First-principles data

monoclinic Cu2MgSiS2Se2 (C2, no. 5); DFT-PBEsol; average electron effective mass 0.17 m0